EuPt3 in Fm-3m by PET-OMat-S (machine-learned potential) → average volume per atom 18.8 Å³/atom